Calculated properties

Y6ZnAl5 (Cmmm) by r²SCAN → Y 4d contribution to N(EF) in states per eV per Y atom 0.50, Zn 3d contribution to N(EF) in states per eV per Zn atom 0.009, Al 3p contribution to N(EF) in states per eV per Al atom 0.13
NdPdGe₂ (No. 63) by r²SCAN → Nd 5d contribution to N(EF) in states per eV per Nd atom 0.45, Pd 4d contribution to N(EF) in states per eV per Pd atom 0.22, Ge 4s contribution to N(EF) in states per eV per Ge atom 0.048, Ge 4p contribution to N(EF) in states per eV per Ge atom 0.25
SmCoGe (Pnma) by r²SCAN → Sm 5d contribution to N(EF) in states per eV per Sm atom 0.55, Co 3d contribution to N(EF) in states per eV per Co atom 0.93, Ge 4s contribution to N(EF) in states per eV per Ge atom 0.020, Ge 4p contribution to N(EF) in states per eV per Ge atom 0.34
NiTeSe₄ (No. 12) by r2SCAN+rVV10 → Ni 3d contribution to N(EF) in states per eV per Ni atom 0.54, Te 5s contribution to N(EF) in states per eV per Te atom 0.10, Te 5p contribution to N(EF) in states per eV per Te atom 0.11, Se 4p contribution to N(EF) in states per eV per Se atom 0.46